Formula	Case	Method	Remark	Result
(110) MgF2	reaction Mg(acac)2* → Mg vacancy + Mg(acac)2(g) at a top Mg atom (originally bonded to 5 F), 1.58 nm² supercell	r²SCAN+rVV10	not checked against measurements; a state may be metastable	desorption energy of the etch product 4.75 eV
4H-silicon carbide	Zn(Si) defect, 4H polytype, charge -2, on the Si site with 4 C at 1.89 to 1.90 Å, atom: Si with 4 C at 1.82 to 1.91 Å, 3.1 Å from the defect	r²SCAN	-	Bader charge of Si (ground state) 2.78 e; change in the Bader charge of Si (from the perfect crystal) 0.02 e
pristine TiN(100)	reaction [C5H7O2]* + MoCl5 → Cl* + [C5H7O2]MoCl4* at a full inhibitor layer of acetylacetone (enol) (bound by Hacac → C5H7O2* + ½ H2; 3.4 per nm²), surface cell area 1.78 nm²	rev-vdW-DF2//r²SCAN+rVV10	not checked against measurements; from a constrained structure, not a true saddle	transition-state energy (relative to the separated reactants) 0.52 eV
F-Si(100) surface (2×1, 1 F on each dimer atom)	etch step F2(g) → F (on a further Si) + F (on a further Si and its neighbour Si), with the surface's Si-Si parted (the first reaction of F2 near the C-Si dimer bond of (*Si)2(*SiF)CF; C in place of the reacting Si atom), cell area 1.18 nm²	rev-vdW-DF2//r²SCAN+rVV10	r2SCAN+rVV10 missed its lab check on barriers; another bond may react more easily	activation barrier (from the adsorbed state) -0.01 eV; transition-state energy (relative to the separated reactants) -0.18 eV; reverse barrier 5.62 eV; overall barrier (largest rise from any state to a later one) 0.00 eV